Calculated properties

the second transition state in the aqueous cleavage of the Si-O bond of Si(OSiH3)2(O⁻)-OSiH3 (a cluster model of SiO2 in an alkali) by HF with H3O⁺ (3 further explicit waters, etchant at 1 mol/L, its parts already together, associative path; at this point: H transfer) was studied in B3LYP-D4/C-PCM, where its Si-O distance (bond to the leaving group) equals 1.854 Å and its magnitude of the imaginary frequency equals 519 cm-1. Within B3LYP-D4/C-PCM, the second transition state in the aqueous cleavage of the Si-O bond of Si(CH3)2(OH)-OSi(OH)3 (a cluster model of a low-k organosilicate) by water (helped by NH3) (3 further explicit waters, etchant at 1 mol/L, associative path; at this point: Si-O breaks) is found to have a Si-O distance (bond to the leaving group) of 2.280 Å and a magnitude of the imaginary frequency of 114 cm-1. the second transition state in the aqueous cleavage of the Si-O bond of Si(CH3)2(OH)-OSi(OH)3 (a cluster model of a low-k organosilicate) by HF2⁻ with NH4⁺ (3 further explicit waters, etchant at 1 mol/L, its parts already together, associative path; at this point: Si-O breaks and H transfer) was studied in B3LYP-D4/C-PCM, where its Si-O distance (bond to the leaving group) equals 2.062 Å and its magnitude of the imaginary frequency equals 630 cm-1. the first transition state in the aqueous cleavage of the Si-O bond of Si(OH)3-OH by water (2 further explicit waters, in pure water, associative path; at this point: Si-O forms and 2 H transfers) was studied in B3LYP-D4/C-PCM, where its Si-O distance (bond to the leaving group) equals 1.723 Å, its magnitude of the imaginary frequency equals 436 cm-1, its Si-O distance (forming bond) equals 1.790 Å and its angle between the forming bond and the bond to the leaving group equals 90 degrees. Within B3LYP-D4/C-PCM, the SiO₂ model cluster Si(OH)₂F-OSiH₃ at the second transition state of its silicon–oxygen bond scission by HF in aqueous medium (1 further explicit water, etchant at 1 mol/L, associative path; at this point: 2 H transfers) is found to have a Si-O distance (bond to the leaving group) of 1.742 Å and a magnitude of the imaginary frequency of 172 cm-1. Within B3LYP-D4/C-PCM, the transition state in the aqueous cleavage of the Si-O bond of Si(OSiH3)(CH3)2-OSiH3 (a cluster model of a low-k organosilicate) by two HF (3 further explicit waters, etchant at 1 mol/L, its parts already together, direct path with no adduct; at this point: Si-F forms, Si-O breaks and 5 H transfers) is found to have a Si-O distance (bond to the leaving group) of 1.870 Å, a magnitude of the imaginary frequency of 488 cm-1, a Si-F distance (forming bond) of 1.870 Å and an angle between the forming bond and the bond to the leaving group of 175 degrees. Within B3LYP-D4/C-PCM, the first intermediate in the aqueous cleavage of the Si-O bond of Si(OH)3-OB(OH)3⁻ (a cluster model of borosilicate glass) by water (helped by NH3) (3 further explicit waters, etchant at 1 mol/L, associative path; at this point: adduct) is found to have a Si-O distance (bond to the leaving group) of 1.773 Å. the first transition state in the aqueous cleavage of the Si-O bond of Si(OH)3-OSi(NH2)3 (a cluster model of silicon oxynitride) by F⁻ (3 further explicit waters, etchant at 1 mol/L, associative path; at this point: Si-F forms) was studied in B3LYP-D4/C-PCM, where its Si-O distance (bond to the leaving group) equals 1.630 Å, its magnitude of the imaginary frequency equals 177 cm-1, its Si-F distance (forming bond) equals 2.177 Å and its angle between the forming bond and the bond to the leaving group equals 85 degrees. the second transition state in the aqueous cleavage of the Si-O bond of Si(OH)3-OAs(OH)2 (a cluster model of arsenic-doped oxide) by H3PO4 with H3O⁺ (3 further explicit waters, etchant at 1 mol/L, its parts already together, associative path; at this point: Si-O breaks and 2 H transfers) was studied in B3LYP-D4/C-PCM, where its Si-O distance (bond to the leaving group) equals 1.835 Å and its magnitude of the imaginary frequency equals 709 cm-1. the fourth intermediate in the aqueous cleavage of the Si-O bond of SiF3-OSiH3 (a cluster model of SiO2) by OH⁻ (4 further explicit waters, etchant at 1 mol/L, associative path; at this point: adduct) was studied in B3LYP-D4/C-PCM, where its Si-O distance (bond to the leaving group) equals 2.013 Å. the second transition state in the aqueous cleavage of the Si-O bond of Si(OH)-O at a bridgehead of the cage Si(OSiH2O)3SiH (a cluster model of SiO2) by water (helped by H3PO4) (3 further explicit waters, etchant at 1 mol/L, associative path; at this point: Si-O breaks and H transfer) was studied in B3LYP-D4/C-PCM, where its Si-O distance (bond to the leaving group) equals 1.913 Å and its magnitude of the imaginary frequency equals 550 cm-1. Within B3LYP-D4/C-PCM, the third transition state in the aqueous cleavage of the Si-O bond of Si(OH)3-OSi(OH)3 (a cluster model of SiO2) by HF (2 further explicit waters, etchant at 1 mol/L, associative path; at this point: Si-O breaks) is found to have a Si-O distance (bond to the leaving group) of 2.190 Å and a magnitude of the imaginary frequency of 106 cm-1.